Relaxed structures from a DFT study of Bi on P's site at the In core of the 90° Shockley partial in InP (F-43m)

They can include metastable forms and reference structures, such as a clean host or a free molecule. Learned potentials proposed many of the starting structures, and made any amorphous part.

The defect in the dipole's cell (BiIn288P287, charge +1, net moment 1 μB), relaxed in r2SCAN:
576
Lattice="20.4103 -20.5032 0.021 22.9027 20.5032 -0.0398 0 0 16.707" pbc="T T T"
P 11.431 -10.697 0.038
P 21.14 -7.26 0.004
P 28.303 -7.265 0.001
In 8.948 -6.387 0.016
In 16.343 -6.402 0.003
In 23.549 -6.397 0.001
In 30.702 -6.431 0.023
P 30.781 -3.866 0.009
P 37.687 -3.932 -0.001
P 16.522 -3.848 0.02
P 23.7 -3.837 -0.002
In 3.905 -2.988 0.024
In 18.959 -2.985 0.01
P 19.356 -0.447 0.012
In 1.084 0.431 0.004
In 8.179 0.446 0.024
P 36.878 2.931 -0.006
P 22.073 2.99 -0.006
In 17.382 3.903 -0.007
In 24.491 3.864 -0.01
P 17.441 6.444 0.005
P 24.599 6.419 -0.004
P 31.886 6.351 0.041
In 34.313 7.228 0
In 19.833 7.281 -0.004
In 27.02 7.262 0.001
P 12.648 9.799 -0.014
P 19.838 9.83 0.004
P 27.052 9.823 -0.006
In 15.043 10.63 0.032
In 22.233 10.688 -0.009
In 29.473 10.672 0.006
P 22.175 13.245 -0.015
P 29.437 13.238 -0.013
In 17.39 14.025 -0.003
In 24.578 14.095 -0.022
P 24.411 16.651 -0.029
In 19.63 17.492 -0.032
P 8.846 -3.826 0.065
P 3.505 -0.443 0.062
In 31.868 3.774 0.115
P 15.004 13.177 0.089
In 14.561 0.595 0.191
In 33.182 -3.088 0.288
P 33.931 -0.618 0.901
In 12.042 0.624 1.403
P 36.003 -0.632 1.741
P 12.746 -3.708 1.933
In 12.673 -6.297 2.035
P 30.053 -0.5 2.006
In 25.392 0.447 1.993
In 40.839 0.449 2.041
P 11.435 3.058 1.99
In 6.757 3.902 2.021
In 13.798 3.96 2.037
In 9.066 7.289 2.026
P 17.622 -17.507 2.089
In 20.031 -16.645 2.094
P 19.912 -14.093 2.092
P 27.086 -14.059 2.073
In 15.031 -13.269 2.099
In 22.314 -13.233 2.091
P 15.041 -10.69 2.096
P 22.286 -10.679 2.087
P 29.448 -10.676 2.078
In 31.858 -9.896 2.088
In 10.22 -9.777 2.116
In 17.467 -9.827 2.097
In 24.685 -9.819 2.086
P 31.843 -7.36 2.093
P 17.525 -7.261 2.103
P 24.723 -7.266 2.085
P 10.237 -7.189 2.1
In 19.95 -6.406 2.095
In 27.122 -6.421 2.085
P 27.232 -3.864 2.075
P 5.207 -3.82 2.104
P 20.117 -3.846 2.107
In 36.508 -3.145 2.101
In 22.538 -2.968 2.085
In 29.626 -3.04 2.094
In 15.281 -2.94 2.063
P 15.863 -0.442 2.143
P 22.951 -0.427 2.062
In 4.754 0.436 2.115
In 18.253 0.428 2.124
P 4.397 2.983 2.069
P 18.5 2.982 2.085
P 25.712 2.993 2.064
In 35.546 3.711 2.082
In 28.166 3.823 2.073
In 20.897 3.853 2.086
P 35.514 6.305 2.074
P 21.002 6.409 2.087
P 28.245 6.391 2.082
P 13.843 6.487 2.079
In 30.679 7.234 2.132
In 16.251 7.269 2.093
In 23.404 7.278 2.085
P 16.245 9.811 2.116
P 23.434 9.837 2.082
P 30.708 9.817 2.096
In 18.636 10.662 2.094
In 25.845 10.693 2.081
P 18.581 13.213 2.095
P 25.806 13.256 2.071
In 20.966 14.082 2.077
In 28.221 14.12 2.075
P 20.819 16.638 2.061
In 23.199 17.509 2.058
P 22.833 20.058 2.052
In 34.223 -6.54 2.223
In 7.638 -2.948 2.164
P 7.221 -0.398 2.219
P 33.035 2.879 2.252
P 34.161 -4.003 2.409
In 32.354 0.413 2.652
P 12.181 -0.389 3.851
In 28.834 0.428 4.038
In 37.078 0.421 3.991
In 11.62 -2.897 4.092
P 26.45 -0.439 4.13
P 39.556 -0.44 4.055
P 14.909 2.984 4.12
P 36.851 2.962 4.149
P 7.914 3.132 4.146
In 39.286 3.838 4.129
In 10.309 3.961 4.087
P 10.262 6.493 4.12
P 24.427 16.647 4.141
In 19.621 17.524 4.134
P 21.231 -17.516 4.179
In 23.626 -16.65 4.178
P 16.278 -14.107 4.179
P 23.505 -14.1 4.178
In 18.696 -13.247 4.178
In 25.895 -13.239 4.17
P 11.426 -10.688 4.195
P 18.682 -10.689 4.177
P 25.853 -10.692 4.174
In 28.25 -9.866 4.169
In 13.836 -9.771 4.172
In 21.093 -9.829 4.176
P 21.146 -7.273 4.175
P 28.249 -7.327 4.175
P 13.865 -7.183 4.152
In 30.661 -6.592 4.188
In 16.317 -6.37 4.184
In 23.551 -6.404 4.172
In 9.03 -6.271 4.191
P 30.641 -4.069 4.167
P 37.691 -3.907 4.205
P 16.438 -3.806 4.191
P 23.702 -3.849 4.167
P 9.064 -3.662 4.193
In 3.927 -2.998 4.181
In 18.907 -2.968 4.18
In 26.103 -2.985 4.162
P 3.543 -0.45 4.17
P 19.357 -0.435 4.236
In 1.132 0.438 4.151
In 14.643 0.424 4.197
In 21.792 0.437 4.176
P 29.36 2.947 4.184
P 22.087 2.987 4.166
In 17.312 3.833 4.165
In 24.506 3.857 4.155
P 31.882 6.348 4.244
P 17.405 6.39 4.182
P 24.616 6.419 4.165
In 19.803 7.249 4.174
In 34.313 7.228 4.163
In 12.661 7.3 4.167
In 27.035 7.278 4.167
P 12.641 9.835 4.175
P 19.827 9.804 4.178
P 27.078 9.847 4.165
In 15.051 10.617 4.212
In 22.222 10.674 4.171
In 29.5 10.724 4.175
P 22.171 13.232 4.164
P 29.504 13.308 4.158
In 17.391 14.042 4.189
In 24.572 14.09 4.157
In 8.252 0.624 4.325
In 31.852 3.769 4.334
P 15.023 13.154 4.266
In 32.926 -3.126 4.49
P 32.254 -0.638 5.128
In 10.969 0.625 5.819
P 30.176 -0.633 5.949
P 36.119 -0.505 6.137
In 40.81 0.435 6.142
P 20.126 -3.851 6.247
In 29.586 -3.126 6.241
In 7.625 -2.964 6.233
In 25.363 0.461 6.245
P 4.394 2.993 6.249
P 11.427 3.089 6.192
In 20.892 3.841 6.249
In 13.848 3.878 6.234
In 28.132 3.854 6.244
P 13.834 6.427 6.243
P 35.563 6.391 6.248
In 9.069 7.289 6.222
P 25.802 13.244 6.243
In 20.968 14.091 6.248
In 28.217 14.104 6.24
P 20.817 16.649 6.221
In 23.199 17.521 6.217
P 22.841 20.072 6.184
P 17.6 -17.517 6.259
In 20.016 -16.658 6.263
P 19.901 -14.102 6.269
P 27.085 -14.052 6.269
In 15.073 -13.226 6.267
In 22.306 -13.243 6.266
P 15.058 -10.659 6.253
P 22.277 -10.688 6.268
P 29.45 -10.672 6.26
In 31.854 -9.871 6.29
In 10.222 -9.782 6.28
In 17.484 -9.818 6.262
In 24.676 -9.827 6.262
P 17.538 -7.259 6.254
P 24.709 -7.275 6.265
P 31.843 -7.334 6.301
P 10.236 -7.194 6.278
In 19.961 -6.405 6.261
In 27.11 -6.449 6.266
In 12.673 -6.308 6.263
P 27.195 -3.897 6.264
P 5.197 -3.839 6.26
P 12.742 -3.714 6.265
In 36.5 -3.052 6.278
In 22.545 -2.976 6.254
In 15.256 -2.916 6.297
P 7.06 -0.443 6.311
P 22.958 -0.437 6.259
In 4.654 0.442 6.266
In 18.11 0.435 6.3
P 18.483 2.978 6.255
P 25.693 3.004 6.253
In 35.64 3.834 6.277
In 6.759 3.911 6.266
P 21 6.401 6.259
P 28.234 6.413 6.263
In 16.234 7.251 6.273
In 23.405 7.267 6.252
In 30.666 7.261 6.307
P 16.24 9.797 6.298
P 23.434 9.828 6.256
P 30.703 9.835 6.27
In 18.634 10.647 6.266
In 25.846 10.682 6.253
P 18.59 13.198 6.266
In 34.235 -6.529 6.369
P 15.635 -0.373 6.397
P 33.219 2.935 6.432
P 34.185 -3.987 6.488
In 33.842 0.461 6.824
P 10.533 -0.455 8.1
In 29.131 0.433 8.191
In 37.359 0.401 8.168
P 21.218 -17.518 8.349
In 25.893 -13.198 8.349
In 13.848 -9.807 8.348
In 28.277 -9.816 8.348
P 13.902 -7.234 8.324
In 16.344 -6.401 8.346
P 8.851 -3.83 8.322
P 16.526 -3.847 8.318
P 23.701 -3.837 8.349
In 3.917 -2.984 8.339
In 18.963 -2.983 8.339
In 26.106 -2.959 8.343
In 11.278 -2.932 8.268
P 39.745 -0.455 8.276
P 19.365 -0.446 8.333
P 26.644 -0.432 8.26
In 1.112 0.432 8.332
In 21.771 0.444 8.324
P 36.879 2.931 8.345
P 7.936 3.024 8.331
P 22.076 2.991 8.341
P 29.392 2.973 8.311
P 15.012 3.112 8.342
In 10.294 3.936 8.308
In 24.493 3.866 8.339
In 39.29 3.853 8.322
P 24.601 6.42 8.347
P 10.257 6.47 8.308
In 34.313 7.228 8.34
In 12.663 7.266 8.334
In 19.837 7.285 8.35
P 12.649 9.802 8.341
P 27.053 9.824 8.348
In 22.236 10.692 8.344
P 22.179 13.249 8.338
P 29.438 13.24 8.337
In 24.583 14.1 8.332
P 24.421 16.657 8.303
In 19.632 17.492 8.321
In 23.609 -16.644 8.352
P 16.28 -14.092 8.36
P 23.509 -14.089 8.352
In 18.699 -13.236 8.359
P 11.431 -10.697 8.36
P 18.676 -10.676 8.358
P 25.874 -10.651 8.35
In 21.089 -9.82 8.355
P 21.14 -7.261 8.356
P 28.303 -7.263 8.356
In 8.951 -6.392 8.37
In 23.549 -6.397 8.354
In 30.702 -6.43 8.378
P 30.781 -3.865 8.364
P 37.688 -3.931 8.353
P 3.548 -0.433 8.381
In 8.164 0.47 8.413
In 17.39 3.908 8.352
P 17.444 6.449 8.36
P 31.885 6.352 8.391
In 27.021 7.263 8.353
P 19.841 9.834 8.357
In 15.045 10.632 8.387
In 29.474 10.674 8.363
P 15.005 13.178 8.443
In 17.391 14.026 8.35
In 14.57 0.598 8.545
In 31.867 3.774 8.466
In 33.183 -3.088 8.644
P 33.931 -0.618 9.256
In 12.085 0.618 9.812
P 36.004 -0.631 10.095
P 12.843 -3.73 10.236
In 7.519 -2.872 10.331
In 25.389 0.445 10.343
P 17.624 -17.507 10.439
In 20.032 -16.645 10.442
P 19.912 -14.092 10.443
P 27.08 -14.053 10.424
In 22.315 -13.233 10.441
P 15.038 -10.689 10.446
P 22.285 -10.678 10.44
P 29.447 -10.671 10.434
In 31.858 -9.895 10.445
In 17.465 -9.824 10.448
In 24.684 -9.818 10.442
P 31.844 -7.359 10.448
P 24.721 -7.264 10.44
P 10.254 -7.235 10.429
In 19.948 -6.402 10.445
In 27.12 -6.419 10.439
In 12.686 -6.314 10.388
P 27.228 -3.862 10.43
P 5.149 -3.83 10.433
P 20.109 -3.842 10.449
In 22.533 -2.966 10.434
In 29.623 -3.039 10.448
In 15.355 -2.928 10.383
P 30.05 -0.499 10.361
P 22.947 -0.426 10.409
In 40.85 0.449 10.384
P 4.373 3.005 10.421
P 11.435 3.049 10.373
P 18.518 2.989 10.437
P 25.71 2.991 10.415
In 35.546 3.713 10.433
In 28.165 3.819 10.425
In 6.741 3.906 10.404
In 20.911 3.858 10.436
In 13.798 3.956 10.405
P 35.511 6.308 10.421
P 21.008 6.413 10.439
P 28.243 6.385 10.434
P 13.845 6.486 10.438
In 9.06 7.294 10.393
In 16.252 7.271 10.449
In 23.408 7.279 10.438
P 23.433 9.838 10.435
P 30.707 9.806 10.449
In 18.637 10.665 10.448
In 25.843 10.691 10.435
P 18.584 13.216 10.448
P 25.805 13.254 10.425
In 20.969 14.086 10.43
In 28.224 14.111 10.429
P 20.829 16.642 10.41
In 23.213 17.513 10.401
P 22.849 20.062 10.382
In 15.03 -13.269 10.45
In 10.229 -9.81 10.45
P 17.522 -7.256 10.452
In 36.51 -3.144 10.456
P 15.929 -0.431 10.465
In 18.301 0.434 10.456
In 4.735 0.466 10.47
In 30.677 7.227 10.484
P 16.246 9.814 10.47
In 34.224 -6.539 10.578
P 7.17 -0.342 10.577
P 33.035 2.88 10.604
P 34.163 -4.002 10.765
In 32.352 0.413 11.006
P 12.395 -0.338 12.21
In 37.085 0.424 12.343
In 11.959 -2.816 12.438
P 39.566 -0.438 12.403
In 28.828 0.426 12.393
P 21.216 -17.516 12.533
In 23.606 -16.64 12.536
P 16.277 -14.105 12.533
P 23.5 -14.091 12.532
In 18.696 -13.245 12.531
In 25.896 -13.242 12.528
P 11.425 -10.697 12.549
P 18.678 -10.686 12.531
P 25.852 -10.693 12.529
In 28.248 -9.864 12.524
In 13.835 -9.777 12.527
In 21.09 -9.827 12.53
P 21.141 -7.269 12.529
P 28.248 -7.325 12.529
P 13.871 -7.189 12.508
In 30.66 -6.591 12.542
In 9.037 -6.422 12.55
In 16.321 -6.364 12.537
In 23.546 -6.402 12.527
P 30.64 -4.069 12.52
P 16.451 -3.799 12.545
P 23.691 -3.846 12.522
In 3.918 -2.976 12.536
In 18.917 -2.964 12.533
In 26.095 -2.985 12.516
P 3.524 -0.434 12.523
P 26.443 -0.438 12.485
In 1.119 0.436 12.501
In 21.8 0.437 12.531
P 29.357 2.944 12.538
P 14.95 3.007 12.475
P 22.09 2.987 12.52
P 36.852 2.966 12.502
P 7.873 3.082 12.495
In 39.289 3.839 12.482
In 10.258 3.939 12.47
In 17.338 3.853 12.519
In 24.507 3.851 12.509
P 17.418 6.405 12.535
P 24.611 6.411 12.519
P 10.255 6.479 12.474
In 34.313 7.222 12.517
In 12.652 7.291 12.525
In 19.813 7.258 12.528
In 27.029 7.262 12.52
P 12.64 9.828 12.529
P 19.83 9.811 12.531
P 27.063 9.827 12.518
In 22.225 10.679 12.525
In 29.483 10.691 12.529
P 22.172 13.236 12.517
P 29.482 13.263 12.512
In 17.392 14.042 12.542
In 24.573 14.093 12.511
P 24.424 16.65 12.494
In 19.63 17.525 12.486
P 37.698 -3.906 12.558
Bi 9.139 -3.554 12.574
P 19.37 -0.432 12.589
In 14.78 0.449 12.551
P 31.881 6.344 12.597
In 15.049 10.615 12.566
P 15.025 13.153 12.619
In 8.335 0.549 12.724
In 31.851 3.766 12.687
In 32.925 -3.125 12.843
P 32.252 -0.637 13.482
In 10.833 0.577 13.984
P 30.174 -0.633 14.303
P 36.123 -0.504 14.488
In 40.81 0.433 14.498
P 11.43 3.028 14.524
P 22.839 20.073 14.544
P 17.596 -17.517 14.615
In 20.012 -16.657 14.621
P 19.9 -14.101 14.624
P 27.081 -14.066 14.625
In 15.072 -13.224 14.622
In 22.306 -13.243 14.623
P 15.054 -10.657 14.613
P 22.276 -10.686 14.622
P 29.448 -10.675 14.613
In 31.853 -9.873 14.641
In 17.48 -9.814 14.617
In 24.675 -9.828 14.616
P 17.534 -7.254 14.612
P 24.708 -7.275 14.618
In 19.958 -6.402 14.617
In 27.108 -6.448 14.62
In 12.683 -6.312 14.618
P 5.123 -3.86 14.641
P 27.192 -3.895 14.616
P 20.116 -3.846 14.613
In 29.584 -3.126 14.593
In 36.503 -3.051 14.629
In 22.537 -2.975 14.613
P 22.95 -0.436 14.624
In 25.358 0.459 14.604
P 4.365 3.01 14.609
P 18.495 2.982 14.611
P 25.69 3.002 14.61
In 20.901 3.843 14.606
In 28.13 3.849 14.6
In 35.64 3.837 14.632
In 6.748 3.889 14.601
In 13.82 3.861 14.574
P 13.835 6.415 14.593
P 21.002 6.402 14.614
P 28.232 6.407 14.618
P 35.56 6.395 14.608
In 16.231 7.248 14.625
In 9.062 7.285 14.57
In 23.405 7.265 14.607
P 23.43 9.824 14.61
P 30.703 9.824 14.625
In 18.633 10.647 14.62
In 25.84 10.675 14.607
P 18.589 13.197 14.62
P 25.796 13.235 14.597
In 20.967 14.091 14.602
In 28.213 14.088 14.596
P 20.821 16.65 14.578
In 23.205 17.521 14.578
In 10.232 -9.814 14.655
P 31.843 -7.335 14.653
P 10.255 -7.239 14.662
In 34.235 -6.53 14.722
P 12.822 -3.721 14.67
In 15.312 -2.915 14.685
P 6.941 -0.379 14.693
In 18.142 0.438 14.668
In 4.578 0.461 14.654
In 30.664 7.253 14.663
P 16.24 9.795 14.652
P 34.188 -3.987 14.84
In 7.47 -2.867 14.802
P 15.685 -0.372 14.775
P 33.22 2.936 14.786
In 33.844 0.461 15.175
P 10.55 -0.44 16.359
In 29.131 0.433 16.546
In 37.359 0.4 16.523
In 11.264 -2.902 16.607
P 39.744 -0.455 16.634
P 26.645 -0.432 16.616
In 10.298 3.922 16.61
P 21.214 -17.518 16.712
In 23.605 -16.643 16.718
P 16.28 -14.092 16.715
P 23.508 -14.089 16.713
In 18.698 -13.236 16.714
In 25.895 -13.204 16.7
P 18.675 -10.676 16.711
P 25.874 -10.655 16.704
In 13.847 -9.804 16.711
In 21.089 -9.82 16.71
In 28.276 -9.818 16.699
P 13.9 -7.23 16.69
In 26.106 -2.959 16.698
In 21.764 0.443 16.694
P 7.941 3.008 16.672
P 29.393 2.973 16.667
P 15.004 3.107 16.685
In 39.289 3.853 16.678
P 10.257 6.46 16.65
In 12.66 7.262 16.676
